Simulation summary

When SrPd₅Bi₂ (Immm) is calculated with DFT (r2SCAN), the Fermi-level DOS projected onto Sr 4d orbitals (per eV per Sr atom) is 0.35, the Fermi-level DOS projected onto Pd 4d orbitals (per eV per Pd atom) is 0.31, the Fermi-level DOS projected onto Bi 6s orbitals (per eV per Bi atom) is 0.069 and the Fermi-level DOS projected onto Bi 6p orbitals (per eV per Bi atom) is 0.58. When LaNi3Ge2 (P63/mmc) is calculated with DFT (r2SCAN), the Fermi-level DOS projected onto La 5d orbitals (per eV per La atom) is 0.67, the Fermi-level DOS projected onto La 4f orbitals (per eV per La atom) is 0.081, the Fermi-level DOS projected onto Ni 3d orbitals (per eV per Ni atom) is 0.61, the Fermi-level DOS projected onto Ge 4s orbitals (per eV per Ge atom) is 0.034 and the Fermi-level DOS projected onto Ge 4p orbitals (per eV per Ge atom) is 0.30. We ran DFT (r2SCAN) on Zr2RuCu (P4/mmm) and found that its Fermi-level DOS projected onto Zr 4d orbitals (per eV per Zr atom) is 0.93, its Fermi-level DOS projected onto Ru 4d orbitals (per eV per Ru atom) is 0.35 and its Fermi-level DOS projected onto Cu 3d orbitals (per eV per Cu atom) is 0.21. When Ba₃As (R3̄m) is calculated with r²SCAN+rVV10, the Fermi-level DOS projected onto Ba 5d orbitals (per eV per Ba atom) is 0.18, the Fermi-level DOS projected onto As 4s orbitals (per eV per As atom) is 0.012 and the Fermi-level DOS projected onto As 4p orbitals (per eV per As atom) is 0.015.